Simulation summary

| Compound | Space group | Case | Method | Median mean free path of heat-carrying phonons [nm] | Median velocity of the phonons responsible for heat conduction [km s⁻¹] | Thermal-conductivity-weighted median phonon lifetime [ps] |
|---|---|---|---|---|---|---|
| B2 Fe1 In1 O6 | #148 | at 600 kelvin | r²SCAN+U | 25 | 3.8 | 5.2 |
| As1 Cr1 Te1 | #29 | at 300 kelvin | r²SCAN | 130 | 2.4 | 49 |
| D022 TaAl3 | - | at 600 kelvin | r²SCAN | 17 | 3.6 | 6.0 |
| Bi1 Br1 I2 | #12 | at 300 kelvin | r²SCAN+rVV10 | 8.2 | 0.97 | 8.0 |